## NaSr2(SO4)2(OH) (space group P3121, trigonal)
DFT-r2SCAN results
compression modulus: 57 GPa

## Ca2Al2Hf2O9 (space group Pbcn)
DFT-r2SCAN results
compression modulus: 133 GPa

## pyrochlore Eu2Pt2O7
DFT-r2SCAN results
compression modulus: 195 GPa

## Sc2NiGa2 (space group Amm2, orthorhombic)
DFT-r2SCAN results
compression modulus: 93 GPa